Simulation summary

crystal	case	functional	remark	result
amorphous InGaZnO$_4$ with a low mass density of 5.24 g cm⁻³	O atom (bonded to 1 In, 1 Ga and 1 Zn; 2.67 Å from the defect) at interstitial H (charge -1; as H on metal; nearest metals Zn at 1.6 Å, Zn at 1.7 Å, In at 3.3 Å, Zn at 3.4 Å and Zn at 3.4 Å)	HSE06 on r2SCAN geometries	such values missed their lab check; a learned potential made the glass; usually not the lowest form at this charge	quadrupole coupling C_Q of ¹⁷O 5.02 MHz
glassy In$_2$O$_3$	O atom (bonded to 3 In; to 4 In without the defect; 2.97 Å from the defect) at an O vacancy holding one H (charge +1; as H on metal; the missing O was bonded to 3 In; nearest metals In at 1.6 Å, In at 2.2 Å, In at 2.4 Å, In at 3.1 Å and In at 3.8 Å)	LAK on r2SCAN geometries	such values missed their lab check; a learned potential made the glass; includes a lasting rearrangement of the glass	quadrupole coupling C_Q of ¹⁷O 3.39 MHz
In-Ga-Zn oxide (amorphous, 1:3:6 metal atomic ratio)	O atom (bonded to 1 Ga and 3 Zn at 1.84 to 2.08 Å), sample 1, generated by quenching, no defect introduced	r2SCAN with semicore states	such values missed their lab check; a learned potential made the glass	quadrupole coupling C_Q of ¹⁷O -1.36 MHz
In-Ga-Zn oxide (amorphous, 4:1:1 metal atomic ratio)	O atom (bonded to 3 In; 3.80 Å from the defect) at an O vacancy holding two H (charge +2; as one H on metal and a hydroxyl; the missing O was bonded to 4 In; nearest metals In at 2.1 Å, In at 2.2 Å, In at 2.3 Å, In at 2.7 Å and In at 3.6 Å)	HSE06 on r2SCAN geometries	such values missed their lab check; a learned potential made the glass; includes a lasting rearrangement of the glass	quadrupole coupling C_Q of ¹⁷O 5.89 MHz
amorphous In-Ga-Zn oxide (In:Ga:Zn = 1:1:4)	O atom (bonded to 1 Ga and 2 Zn; to 1 In, 1 Ga and 1 Zn without the defect; 3.57 Å from the defect) at interstitial H (charge +1; as a hydroxyl; nearest metals In at 2.5 Å, Zn at 2.5 Å, Zn at 2.5 Å, Zn at 2.7 Å and In at 2.8 Å)	HSE06 on r2SCAN geometries	such values missed their lab check; a learned potential made the glass; includes a lasting rearrangement of the glass	quadrupole coupling C_Q of ¹⁷O 4.10 MHz
amorphous In-Ga-Zn oxide (In:Ga:Zn = 1:3:2)	O atom (bonded to 2 Ga and 1 Zn; 3.78 Å from the defect) at an O vacancy holding one H (charge +1; as H on metal; the missing O was bonded to 3 Ga; nearest metals Ga at 1.7 Å, Ga at 1.9 Å, Ga at 2.0 Å, Zn at 3.5 Å and Zn at 3.5 Å)	DFT (r2SCAN)	such values missed their lab check; a learned potential made the glass	quadrupole coupling C_Q of ¹⁷O 5.58 MHz; field-gradient asymmetry η 0.78
a-In-Zn-O (cation ratio In:Zn = 5:1)	O atom (bonded to 3 In and 1 Zn at 2.04 to 2.24 Å), sample 1, generated by quenching, no defect introduced	LAK on r2SCAN geometries	such values missed their lab check; a learned potential made the glass	quadrupole coupling C_Q of ¹⁷O -2.62 MHz
glassy Ga$_2$O$_3$	O atom (bonded to 3 Ga at 1.88 to 1.92 Å) (the lower in coupling of 2 such), sample 2, generated by quenching, no defect introduced	r2SCAN with semicore states	such values missed their lab check; a learned potential made the glass	quadrupole coupling C_Q of ¹⁷O 5.26 MHz
amorphous In-Ga-Zn oxide (In:Ga:Zn = 2:1:2)	O atom (bonded to 1 In, 2 Ga and 1 Zn at 1.85 to 2.19 Å), defect-free, quenched sample 1	LAK on r2SCAN geometries	such values missed their lab check; a learned potential made the glass	quadrupole coupling C_Q of ¹⁷O 2.48 MHz
In-Ga-Zn oxide (amorphous, 3:1:1 metal atomic ratio)	O atom (bonded to 2 In and 1 Ga; to 3 In and 1 Ga without the defect; 3.34 Å from the defect) at an O vacancy holding one H (charge -1; as H on metal; the missing O was bonded to 2 In and 1 Ga; nearest metals Ga at 1.9 Å, In at 2.2 Å, In at 2.5 Å, In at 3.5 Å and In at 3.7 Å)	LAK on r2SCAN geometries	such values missed their lab check; a learned potential made the glass; it may ionize in a larger cell; metals trap two of the electrons, and in HSE06 such forms are almost never as stable as charge +1	quadrupole coupling C_Q of ¹⁷O 4.12 MHz
In-Ga-Zn oxide (amorphous, 5:1:6 metal atomic ratio)	O atom (bonded to 2 In and 2 Zn at 1.88 to 2.22 Å), sample 4, generated by quenching, no defect introduced	LAK on r2SCAN geometries	such values missed their lab check; a learned potential made the glass	quadrupole coupling C_Q of ¹⁷O -1.91 MHz
In-Ga-Zn oxide (amorphous, 2:1:1 metal atomic ratio)	O atom (neighbours Ga at 1.83 Å (which has 4 O), Zn at 1.92 Å (4 O), In at 2.17 Å (5 O), In at 2.63 Å (6 O); 2.9 Å from the defect) at an O vacancy (charge +2; the missing O was bonded to 2 In and 1 Ga; nearest metals In at 2.3 Å, Ga at 2.4 Å, In at 2.4 Å, In at 2.7 Å and Ga at 3.5 Å)	LAK on r2SCAN geometries	such values missed their lab check; a learned potential made the glass; includes a lasting rearrangement of the glass	quadrupole coupling C_Q of ¹⁷O 4.06 MHz; field-gradient asymmetry η 0.32
In-Ga-Zn oxide (amorphous, 1:4:1 metal atomic ratio)	O atom (bonded to 3 Ga; 3.88 Å from the defect) at an O vacancy (charge +2; the missing O was bonded to 1 In and 2 Ga; nearest metals Ga at 2.4 Å, In at 2.5 Å, Ga at 2.9 Å, Ga at 2.9 Å and Ga at 3.3 Å)	DFT (r2SCAN)	such values missed their lab check; a learned potential made the glass	quadrupole coupling C_Q of ¹⁷O 5.09 MHz; field-gradient asymmetry η 0.55
In-Ga-Zn oxide (amorphous, 10:1:1 metal atomic ratio)	O atom (bonded to 4 In; 3.49 Å from the defect) at an O vacancy (charge 0; the missing O was bonded to 3 In; nearest metals In at 1.5 Å, In at 1.9 Å, In at 2.6 Å, In at 3.0 Å and In at 3.5 Å)	DFT (r2SCAN)	such values missed their lab check; a learned potential made the glass	quadrupole coupling C_Q of ¹⁷O 2.33 MHz; field-gradient asymmetry η 0.62
a-In-Ga-O (cation ratio In:Ga = 3:1)	O atom (bonded to 4 In; 3.98 Å from the defect) at an O vacancy (charge +2; the missing O was bonded to 3 In; nearest metals In at 2.3 Å, In at 2.4 Å, In at 2.5 Å, In at 2.8 Å and Ga at 3.7 Å)	HSE06 on r2SCAN geometries	such values missed their lab check; a learned potential made the glass	quadrupole coupling C_Q of ¹⁷O 3.19 MHz
a-In-Zn-O (cation ratio In:Zn = 1:3)	O atom (bonded to 1 In and 3 Zn; 2.54 Å from the defect) at interstitial H (charge -1; as a hydroxyl; nearest metals Zn at 2.2 Å, Zn at 2.3 Å, Zn at 2.4 Å, Zn at 2.6 Å and In at 2.8 Å)	DFT (r2SCAN)	such values missed their lab check; a learned potential made the glass; it may ionize in a larger cell; metals trap two of the electrons, and in HSE06 such forms are almost never as stable as charge +1	quadrupole coupling C_Q of ¹⁷O 2.73 MHz; field-gradient asymmetry η 0.80